[r²SCAN] SrPd6Al4 (space group P-6m2, No. 187): elastic shear modulus = 50 GPa, modulus of elasticity in tension = 134 GPa
[r²SCAN] LiMgAlSe3 (space group P21): high-frequency dielectric constant ε_∞ (r2SCAN) = 4.41
[r²SCAN] Ba8W7N24S (space group P1), (111) surface: surface energy = 0.60 J/m^2
[r²SCAN] ZnIn2SnP4 (space group I-4, No. 82): elastic shear modulus = 39 GPa, modulus of elasticity in tension = 98 GPa
[DD-RSH-CAM with spin-orbit coupling] potassium triniobate (space group P2_1/m, No. 11): theoretical E_g = 6.60 eV [expt.: KNb3O8 (Cmcm): optical gap 3.06 eV (solid-state synthesis, photocatalyst powder)]
[r²SCAN] Nb5Cu (space group Cmmm, No. 65): volumetric mass density = 8.59 g/cc, energy above the convex hull of competing phases = 32 meV/atom, cohesive energy = 5.98 eV/atom, Fermi-level density of states = 0.97 per eV per atom
[the study of doping limits (r²SCAN+rVV10, against HSE06's band edges)] MgZn4O5 (space group P3m1, No. 156): VBM-referenced Fermi energy at the hole-doping limit = -0.03 eV
[r²SCAN] sodium indate (space group R-3m, No. 166): formation energy = -1.88 eV/atom
[r²SCAN] BaZn(BO3)F (space group P-6): elastic shear modulus = 32 GPa, modulus of elasticity in tension = 86 GPa
[PBEsol] Y4Al2N (space group I4/mmm, No. 139): net magnetic moment μ = 0.00 μB per atom
[r²SCAN+rVV10] Ti2Sn3O10 (space group Cmm2): formation energy = -2.49 eV/atom
[r²SCAN+U] BiMnVO5 (space group P-1, No. 2): volumetric mass density = 5.80 g/cc, energy above the convex hull of competing phases = -20 meV/atom